Mg4SSe2Te (C222), -0.8% uniaxial strain along [001] by r2SCAN => longest S bond length in the first coordination shell 2.474 Å, ⟨ε$_⊥$⟩ 0.327 %